amorphous In-Ga-Zn oxide (In:Ga:Zn = 1:3:2), O atom (bonded to 2 Ga and 1 Zn; 2.20 Å from the defect) at an O vacancy (charge +2; the missing O was bonded to 1 In, 1 Ga and 2 Zn; nearest metals Ga at 1.9 Å, Zn at 2.3 Å, Zn at 2.3 Å, In at 2.8 Å and Zn at 3.4 Å) by r2SCAN meta-GGA (remark: such values missed their lab check; a learned potential made the glass) -> ¹⁷O quadrupole coupling C_Q (eQV_zz/h) 5.26 MHz, EFG asymmetry parameter η 0.63
a-InGaZnO (In:Ga:Zn = 1:1:2), O atom (bonded to 2 Ga and 1 Zn; 3.62 Å from the defect) at an O vacancy with one H 3.7 Å away (charge -1; as H on metal; the missing O was bonded to 2 Ga and 1 Zn; the metals nearest to the vacant site are Zn at 1.4 Å, In at 1.9 Å, Zn at 2.3 Å, Ga at 3.0 Å and Zn at 3.3 Å) by r2SCAN meta-GGA (remark: not checked against measurements; a learned potential made the glass; metals trap two of the electrons, and in HSE06 such forms are almost never as stable as charge +1; without the cell's charged background, about 0.2 eV higher per unit of positive charge; with the core hole its sign may differ) -> initial-state ΔBE(O 1s) vs. the O mean in the defect-free film 0.41 eV, O 1s binding energy shift in the initial-state approximation, relative to the same atom without the defect -0.12 eV